Computed values

r²SCAN+rVV10 predicts that Sc2SiTe5 (P2/m) has a formation energy per atom of -0.90 eV per atom.